Simulation summary

r2SCAN predicts that ScRuGa₂ (space group P2₁/m) has an Im ε_inter at ħω = 0.5 eV of 30, an Im ε_inter at ħω = 0.75 eV of 29, an Im ε_inter at ħω = 1 eV of 32, an Im ε_inter at ħω = 1.25 eV of 26, an Im ε_inter at ħω = 1.5 eV of 23 and an Im ε_inter at ħω = 2 eV of 22.
r2SCAN predicts that Sc6Ag5In (space group Cmmm) has a number of electrons in occupied 3d states per Sc atom of 1.8, an occupied Sc 3d band center relative to the Fermi level of -1.75 eV, a number of electrons in occupied 4d states per Ag atom of 9.7, an occupied Ag 4d band center relative to the Fermi level of -5.31 eV, a number of electrons in occupied 5s states per In atom of 1.3 and an occupied In 5s band center relative to the Fermi level of -6.02 eV.
r2SCAN gives Li₃SmSb₂ (space group P-3m1) an Im ε_inter at ħω = 3 eV of 11 and an Im ε_inter at ħω = 5 eV of 11.
r2SCAN+rVV10 shifted to the HSE06 gap predicts that BaAgInSe₃ (space group P2₁/m) has a refractive index for 589 nm light polarised parallel to the b-axis of 3.03, a refractive index at 589 nm for light polarized at 14° to a of 3.08 and a refractive index (589 nm, 29° from c) of 3.21.
r2SCAN+rVV10 gives Ba₂SnBiSb (space group Pmmn) a Sb NQCC (absolute value) of 466 MHz and a highest zero-field quadrupole resonance frequency of the Sb nuclei of 134 MHz.
r2SCAN gives Fe₁₄ZnGa (space group Cmmm) a main component V_zz of the EFG tensor at Zn of 3.19 ×10²¹ V/m², an EFG asymmetry (Zn) of 0.16, a Zn NQCC (absolute value) of 9.41 MHz, a highest zero-field quadrupole resonance frequency of the Zn nuclei of 2.81 MHz, a main component V_zz of the EFG tensor at Ga of 2.30 ×10²¹ V/m² and an EFG asymmetry (Ga) of 0.58.
r2SCAN predicts that SrAu₄As₂ (space group P4₂/mnm) has a CIELAB lightness L* of 75, a CIE a* of 0.00, a b* of 0.00 and a CIELAB chroma C* of 0.00.
r2SCAN predicts that La₂Pt₅Al₃ (space group Ibam) has a CIELAB lightness L* of 76, a CIE a* of 5, a b* of 6 and a CIELAB chroma C* of 8.